[AM05] orthorhombic Co4PdNi in Amm2: N(E) within ~0.2 eV of E_F = 0.899 states/eV per atom, spin polarisation near the Fermi level = -66.47 %, largest single-site spin moment (m_max) = 1.702 Bohr magnetons